Formula & Space group & observed & Theory & Result \\
\hline
diamond-cubic Ge & Fd-3m & Vickers hardness = 780 kgf/mm² (diamond), longitudinal speed of sound = 5400 m/s, or 5.4 km/s (low frequency), transverse speed of sound = 3.18 km/s (298 K, quasi-isotropic), Debye temperature = 374 K (pure) & GFN1-xTB (tight binding) & H_V (empirical estimate) 4.941 GPa; isotropic aggregate V_P 4.780 km/s; polycrystalline transverse sound velocity 2.572 km/s; Θ_D (elastic) 294.8 K \\
TiPtSi & F-43m & - & optB88-vdW & ΔE_f -0.92 eV per atom \\